Calculated properties

Cu2Al5 in R-3m, indium-for-aluminum substitution (next to 12 Al), substitution level 1/35; DFT-r2SCAN; a-axis lattice constant 2.799 Å; unit-cell parameter c 45.38 Å; average bond length at the dopant site (12 nearest neighbors) 2.883 Å; per-atom volume change ΔV/V0 1.325 %
HfVGa (100) in P4/nmm, film thickness 5.5 Å; DFT (LDA) (remark: doubtful: it includes the strain energy of another functional's geometry); surface energy per unit area 2.6 J/m2
Au3Ag2In3 in P63/mcm; DFT-PBEsol; density of states within about 0.4 eV of the Fermi energy 0.272 states/eV per atom
Zr2Pt2GaBi in I-42d; DD-RSH-CAM; calculated energy band gap 1.1 eV
HfSn3O8 in Cm, indium-for-tin substitution (site 1 of 3), substitution level 1/9; DFT-r2SCAN; calculated widest gap in the density of states around EF 2.679 eV; calculated E_gap (HOMO-LUMO) 0.236 eV
SrHOBr in P63mc; DFT-r2SCAN; ΔEf -2.2 eV/atom
Mg2Cd3S3Se2 in Cm, N substituting for S (next to 1 Cd and 3 Mg), 1 in 9; DFT-PBEsol (remark: doubtful: the moment doesn't fit the electron count, so bands are partly filled on this k-mesh); total spin magnetic moment of the cell 0.537 μ_B; largest atomic spin magnetic moment 0.085 μ_B
SnGe4S3Te2 in R3m; DFT-HSE06; calculated energy band gap 0.5 eV